| Formula | Space group | System | Method | Result |
|---|---|---|---|---|
| Y2Co2RhSn | C2/m | on the lattice of Y2Co2RhGe | PET-OMat-S (machine-learned potential) | lowest optical phonon at the zone centre (negative if imaginary) 59.16 cm⁻¹ |
| B2PAs | Pmc21 | - | PBEsol+D3(BJ) | lowest optical phonon at the zone centre (negative if imaginary) 136.3 cm⁻¹ |
| Al3GaO6 | Pc | -2% uniaxial strain along [010] | GGA-PBEsol | lowest optical phonon at the zone centre (negative if imaginary) 166.8 cm⁻¹; mean electronic relative permittivity 3.721; long-wavelength refractive index (mean over directions) 1.929 |
| GaAlB3N5 | R3m | at 5 GPa | r²SCAN | lowest optical phonon at the zone centre (negative if imaginary) 131.2 cm⁻¹; mean lattice thermal conductivity at 300 K 55.22 W/(m K); lattice thermal conductivity across the c axis at 300 K 71.42 W/(m K); mean lattice thermal conductivity at 300 K with a single isotope of each element 58.55 W/(m K) |
| Sc2TeSe3 | P-4m2 | - | LDA | lowest optical phonon at the zone centre (negative if imaginary) 71.64 cm⁻¹ |
| La3PAs2 | Immm | - | GGA-PBEsol | lowest optical phonon at the zone centre (negative if imaginary) 94.83 cm⁻¹ |
| Lu2Mn3Fe | R-3m | - | GGA-PBEsol | lowest optical phonon at the zone centre (negative if imaginary) 104.0 cm⁻¹ |
| HfZr2 | P6/mmm | - | rev-vdW-DF2 | lowest optical phonon at the zone centre (negative if imaginary) 89.30 cm⁻¹ |
| Ca2Al2Se5 | P-3m1 | - | optB88-vdW | lowest optical phonon at the zone centre (negative if imaginary) 37.48 cm⁻¹ |
| BaLa2Fe | R3m | - | GGA-PBEsol | lowest optical phonon at the zone centre (negative if imaginary) -88.23 cm⁻¹ |
| CdRh2Al | Fm-3m | on the lattice of CdRh2In | HSE | lowest optical phonon at the zone centre (negative if imaginary) 144.4 cm⁻¹ |
| ZrZnGe2 | P4/nmm | - | GGA-PBEsol | lowest optical phonon at the zone centre (negative if imaginary) 90.29 cm⁻¹; resistivity from phonons at 300 K (in the basal plane) 23.15 μΩ cm; resistivity from phonons at 300 K (along c) 57.69 μΩ cm; electron-phonon coupling constant λ 0.228; electrons' mean free path at 300 K 11.85 nm |